Computed values

Within PBEsol+DMFT, the (010) surface of Pt3Ni2Al (space group Cmmm) (5.8 Å film) is found to have a largest long-lived d-shell local moment in the paramagnetic state of 0.724 μ_B, a maximum instantaneous local moment of a d shell of 1.068 μ_B and a quasiparticle mass enhancement factor m*/mb of 2.268. A neutral O interstitial in Cs2LiCrI6 (space group P-3m1) (30-atom cell) was studied in PBEsol+DMFT, where its largest long-lived d-shell local moment in the paramagnetic state equals 3.649 μ_B and its maximum instantaneous local moment of a d shell equals 3.814 μ_B. A Co dopant on a Mn site (Co_Mn) in L21 AlFe2Mn (sublattice concentration 1/8) was studied in PBEsol+DMFT (remark: not the ground state), where its largest long-lived d-shell local moment in the paramagnetic state equals 2.323 μ_B and its maximum instantaneous local moment of a d shell equals 2.792 μ_B. A Na dopant on a Ca site (Na_Ca) in Al5RhCa (space group P4/mmm) (sublattice concentration 1/4) was studied in PBEsol+DMFT, where its largest long-lived d-shell local moment in the paramagnetic state equals 0.032 μ_B and its maximum instantaneous local moment of a d shell equals 1.094 μ_B. Within PBEsol+DMFT, GaCr2C MAX phase (space group P6_3/mmc) is found to have a largest long-lived d-shell local moment in the paramagnetic state of 0.366 μ_B and a maximum instantaneous local moment of a d shell of 1.948 μ_B. A neutral V-on-Zr antisite (site 2 of 2) in Hf3Zr4VN8 (space group R-3m) (32-atom cell) was studied in PBEsol+DMFT, where its largest long-lived d-shell local moment in the paramagnetic state equals 2.387 μ_B and its maximum instantaneous local moment of a d shell equals 2.666 μ_B. The (001) surface of Ni4Al (space group Imma) (5.9 Å film) was studied in PBEsol+DMFT, where its largest long-lived d-shell local moment in the paramagnetic state equals 0.360 μ_B, its maximum instantaneous local moment of a d shell equals 1.014 μ_B and its quasiparticle mass enhancement factor m*/mb equals 2.180. A neutral Ge vacancy in Fe6BGe2 (space group P-62m) (27-atom cell) was studied in PBEsol+DMFT, where its largest long-lived d-shell local moment in the paramagnetic state equals 1.811 μ_B and its maximum instantaneous local moment of a d shell equals 2.328 μ_B. Within PBEsol+DMFT, Pt2PdCoSe6 (space group R-3) is found to have a largest long-lived d-shell local moment in the paramagnetic state of 0.159 μ_B, a maximum instantaneous local moment of a d shell of 1.363 μ_B and a quasiparticle mass enhancement factor m*/mb of 1.152. Neutral Cr on the Co site (Cr_Co) in Co3CrMg2S8 (space group R-3m) (supercell of 28 atoms) was studied in PBEsol+DMFT (remark: not the ground state), where its largest long-lived d-shell local moment in the paramagnetic state equals 3.088 μ_B and its maximum instantaneous local moment of a d shell equals 3.302 μ_B. The (0001) surface of Pd3Te2 (space group R32) (5.3 Å film) was studied in PBEsol+DMFT, where its largest long-lived d-shell local moment in the paramagnetic state equals 0.038 μ_B, its maximum instantaneous local moment of a d shell equals 0.709 μ_B and its quasiparticle mass enhancement factor m*/mb equals 1.056. Within PBEsol+DMFT, F substituting for B in V3B2 (space group P4/mbm) (1 in 12) is found to have a largest long-lived d-shell local moment in the paramagnetic state of 0.136 μ_B and a maximum instantaneous local moment of a d shell of 1.821 μ_B. Within PBEsol+DMFT, an Al2Ni2CoTi(010) slab (space group Cmmm) (18.6 Å slab) is found to have a largest long-lived d-shell local moment in the paramagnetic state of 0.187 μ_B, a maximum instantaneous local moment of a d shell of 1.601 μ_B and a quasiparticle mass enhancement factor m*/mb of 1.257. Within PBEsol+DMFT, V3Te2 (space group Fmmm) is found to have a largest long-lived d-shell local moment in the paramagnetic state of 0.226 μ_B, a maximum instantaneous local moment of a d shell of 1.939 μ_B and a quasiparticle mass enhancement factor m*/mb of 1.305. A neutral O interstitial defect (O_i) in CrTi3Te8 (space group R-3m) (supercell of 24 atoms) was studied in PBEsol+DMFT, where its largest long-lived d-shell local moment in the paramagnetic state equals 3.488 μ_B and its maximum instantaneous local moment of a d shell equals 3.690 μ_B. Within PBEsol+DMFT, a Pd dopant on a W site (Pd_W) in D019 Ir3W (sublattice concentration 1/6) is found to have a largest long-lived d-shell local moment in the paramagnetic state of 0.078 μ_B and a maximum instantaneous local moment of a d shell of 0.805 μ_B. Within PBEsol+DMFT, the (100) surface of CoSi (space group Pnma) (10.6 Å film) is found to have a largest long-lived d-shell local moment in the paramagnetic state of 0.517 μ_B, a maximum instantaneous local moment of a d shell of 1.451 μ_B and a quasiparticle mass enhancement factor m*/mb of 1.850. Al substituting for Co in Mn2Fe5Co (space group I4/mmm) (1 in 4) was studied in PBEsol+DMFT, where its largest long-lived d-shell local moment in the paramagnetic state equals 3.062 μ_B and its maximum instantaneous local moment of a d shell equals 3.366 μ_B. FeCoSi (space group Pnma) was studied in PBEsol+DMFT, where its largest long-lived d-shell local moment in the paramagnetic state equals 1.286 μ_B, its maximum instantaneous local moment of a d shell equals 2.054 μ_B and its quasiparticle mass enhancement factor m*/mb equals 2.528. A neutral Pd vacancy in PdAuO2 (space group P63/mmc) (32-atom cell) was studied in PBEsol+DMFT, where its largest long-lived d-shell local moment in the paramagnetic state equals 0.948 μ_B and its maximum instantaneous local moment of a d shell equals 1.383 μ_B. Within PBEsol+DMFT, a Zr dopant on a Ti site (Zr_Ti) (8-fold site) in Ti5Ge3O (space group P6_3/mcm) (sublattice concentration 1/20) is found to have a largest long-lived d-shell local moment in the paramagnetic state of 0.154 μ_B and a maximum instantaneous local moment of a d shell of 1.646 μ_B. A neutral vanadium monovacancy (v_V) (site 1 of 2) in V2Nb3HfN6 (space group P3m1) (supercell of 48 atoms) was studied in PBEsol+DMFT, where its largest long-lived d-shell local moment in the paramagnetic state equals 0.424 μ_B and its maximum instantaneous local moment of a d shell equals 1.756 μ_B. Pb3RuO6 (space group Cmc2_1) was studied in PBEsol+DMFT, where its largest long-lived d-shell local moment in the paramagnetic state equals 1.212 μ_B and its maximum instantaneous local moment of a d shell equals 1.926 μ_B. RhIr2Sc4 (space group R-3m) was studied in PBEsol+DMFT, where its largest long-lived d-shell local moment in the paramagnetic state equals 0.030 μ_B, its maximum instantaneous local moment of a d shell equals 1.164 μ_B and its quasiparticle mass enhancement factor m*/mb equals 1.004. An ultrathin sheet of Ta2FeS6 (space group C2/m) (1L nanosheet) was studied in PBEsol+DMFT, where its largest long-lived d-shell local moment in the paramagnetic state equals 2.117 μ_B and its maximum instantaneous local moment of a d shell equals 2.399 μ_B. Within PBEsol+DMFT, Ru2PtCoAl4 (space group P4/mmm) is found to have a largest long-lived d-shell local moment in the paramagnetic state of 0.303 μ_B and a maximum instantaneous local moment of a d shell of 1.393 μ_B. Within PBEsol+DMFT, CrTi2HfC4 (space group P-1) is found to have a largest long-lived d-shell local moment in the paramagnetic state of 0.839 μ_B and a maximum instantaneous local moment of a d shell of 2.053 μ_B. Within PBEsol+DMFT, CuZr6Ge2 (space group P-62m) is found to have a largest long-lived d-shell local moment in the paramagnetic state of 0.011 μ_B, a maximum instantaneous local moment of a d shell of 0.526 μ_B and a quasiparticle mass enhancement factor m*/mb of 1.001. FeTaTiHf (space group Fmmm) was studied in PBEsol+DMFT, where its largest long-lived d-shell local moment in the paramagnetic state equals 0.550 μ_B, its maximum instantaneous local moment of a d shell equals 1.757 μ_B and its quasiparticle mass enhancement factor m*/mb equals 1.375. A (111) slab of Pt6Cr2B (about 14 Å thick, orientation given in the ordered crystal's axes, with tungsten in place of the outermost chromium) was studied in PBEsol+DMFT, where its largest long-lived d-shell local moment in the paramagnetic state equals 4.340 μ_B and its maximum instantaneous local moment of a d shell equals 4.425 μ_B. A (111) film of Ni6Zn2N (about 12 Å thick (on the ordered crystal's own axes)) was studied in PBEsol+DMFT, where its largest long-lived d-shell local moment in the paramagnetic state equals 0.146 μ_B, its maximum instantaneous local moment of a d shell equals 1.034 μ_B and its quasiparticle mass enhancement factor m*/mb equals 1.563. Within PBEsol+DMFT, V4Cr3Ru (space group Pmmm) is found to have a largest long-lived d-shell local moment in the paramagnetic state of 0.159 μ_B, a maximum instantaneous local moment of a d shell of 1.961 μ_B and a quasiparticle mass enhancement factor m*/mb of 1.227.